DFT results

We ran r2SCAN on r2SCAN+rVV10 geometries on a Co atom (bonded to 5 C and Co; one of 2 alike) of intact adsorbed dicobalt hexacarbonyl tert-butylacetylene on hydroxylated (-111) face of monoclinic-phase HfO2 bearing 2.3 terminal and 2.3 bridging OH groups per square nanometer (coverage 0.76 × 10¹⁴ cm⁻²) (remark: less sure, as electrons probably drifted into a level that the hole pulls down) and found that its Bader charge of Co (with the core hole, counting its charge) is 0.40 e and its adsorbate's gain of Bader electrons with the core hole (which overstates the charge transfer) is 0.15.
When a Co atom (in C2CoNO3; bonded to N and 2 C, and to N of the surface) of the adsorbed product of the step Co(CO)3(NO) → Co(CO)2(NO)* + CO on (0001) surface of β-Si3N4 with NH2 and NH coverages of 6.0 and 6.0 nm⁻² (coverage 0.67 × 10¹⁴ cm⁻²) is calculated with r2SCAN on r2SCAN+rVV10 geometries (remark: the product may have lower forms), the Bader charge of Co (ground state) is 0.71 e.